First-principles data

DFT-r2SCAN gives a three-coordinated Si dangling-bond site (all three neighbours Si) near the interface of HfO$_{2}$/SiO$_{2}$ on a Si(001) substrate (0.6 Å into the Si from interface 4, the lower (001) face of Si against SiO2, total charge 0, reaction: Si-H + H2O → Si-OH + H2) (remark: one path at one site in one model; an end point may not be fully relaxed; the path dips below its start; the products have a lower arrangement; not checked against measurements) an energy of the final state relative to the initial state of -0.16 eV.
DFT-HSE06 predicts that a regular In-O bond near the interface of amorphous SiO2 on amorphous InGaZnO4 (1.8 Å into the amorphous InGaZnO4 from interface 1, total charge 0, reaction: among the atoms of In-O + HF, a step that breaks In-O, In-O, Zn-O, Zn-F, Zn-O and O-H and forms In-O, In-F, Zn-O, Zn-O and O-H) (remark: one path at one site in one model; may include a change elsewhere in the stack; not checked against measurements) has an energy of the final state relative to the initial state of -0.14 eV.